Computed values

## RbGaSbH (P3m1), Bi substituting for Sb, 1 in 9
DFT (PBEsol) results
substitutional energy: 0.28 eV

## monoclinic Ga2In2S5Se (C2)
DFT (PBEsol) results
G_Hill: 24.45 GPa
Hill-averaged Young's modulus: 66.66 GPa
isotropic Poisson ratio (VRH): 0.363
longitudinal sound velocity vl (polycrystalline): 4.803 km s⁻¹
transverse sound velocity vt of the polycrystalline aggregate: 2.227 km s⁻¹
elastic Debye temperature θD: 272.9 K

## Fe5PtPd4 (P4/mmm)
HISS results
net spin moment: 1.82 Bohr magnetons per atom

## tetragonal Zn6CuMn (P4/mmm), neutral V_{Cu} center, periodic cell with 32 atoms
PBEsol+DMFT results
maximum PM-phase persistent d-shell moment: 2.872 μ_B
maximum short-time (τ = 0) d-shell moment: 3.104 μ_B

## orthorhombic Ag2LiKI4 (I222)
HSE06 hybrid DFT results
E_onset (α = 10 μm⁻¹): 3.930 eV
reflectance at 589 nm: 12.03 %
refractive index at 589 nm: 2.062
k (589 nm): 0.000
refractive index at 193 nm: 2.105
k (193 nm): 0.837

## rhombohedral TlRbBr3 (R-3), Zn_{Tl} center (site 1 of 2), 1-in-6 replacement
r2SCAN meta-GGA results
unit-cell edge length a: 8.119 Å
lattice parameter c: 19.23 Å
mean dopant–neighbour distance over the 6 closest atoms: 2.635 Å
atomic volume change ΔΩ/Ω0: -5.048 %

## tetragonal Mo4V5 (110) surface (I4/mmm), film thickness 12.9 Å
r2SCAN+D3(BJ)-ATM results
surface energy: 3.14 J/m²

## tetragonal PdCo2Si2 (100) surface (P4/mbm), film thickness 13.2 Å
WC results
remark: doubtful: it includes the strain energy of another functional's geometry
surface energy: 2.44 J/m²